compound, space group, case, functional, remark, result, lab value
Hf3ZrO8, Amm2, "Nb at the Hf position (site 1 of 2), site fraction 1/6", r²SCAN, -, theoretical largest Eg near the Fermi energy 3.328 eV; theoretical energy separation between the highest filled and lowest empty states 0.391 eV, -
CdSnSb2, -, "(11-20)-cut slab, ~7 Å thick, indexed on the ordered crystal's axes, outermost Sb replaced by P", PBE, "doubtful: the k-mesh, or the interpolation on it, may be too coarse", electronic DOS in a window of about ±0.2 eV centered on the Fermi energy 0.482 states/eV per atom, -
lautite (CuAsS), Pnma, "(010)-oriented surface, film 7.7 angstroms in thickness", PBE, -, vacuum work function 4.99 eV, -
NbWMo, -, "(010)-cut slab, thickness t ≈ 9 Å (ordered-cell indices)", PBEsol, -, electronic DOS in a window of about ±0.2 eV centered on the Fermi energy 0.859 states/eV per atom, -
W, -, "(110)-oriented surface, film 9.0 angstroms in thickness", PET-MAD-S 1.6 (machine-learned potential), -, surface energy σ 3.53 J/m², W (Im-3m): mean surface energy 2.9 J/m²
1T-SnSe2, -, "nanosheet, 1L", LDA, -, conduction band minimum below the vacuum level 5.54 eV, SnSe2 (P-3m1): electron affinity 5.18 eV (n-type)
GaVC2, P63mc, -, PBEsol, -, c33 211.1 GPa; c44 46.87 GPa; Voigt-Reuss-Hill Poisson ratio ν_VRH 0.351; longitudinal wave speed cL in a polycrystal 7.038 km s⁻¹; S-wave velocity of the polycrystalline material 3.368 km s⁻¹; Debye temperature (elastic) 492.3 K, -
In2PSb, P3m1, "(11-20) surface, 13.3 Å film", r²SCAN, -, VBM depth below vacuum 4.88 eV, -